## Ta5Cr4Ni [P4/mmm]
HISS results
near-Fermi-level density of states (DOS, window half-width ≈ 0.2 eV): 0.531 states/eV per atom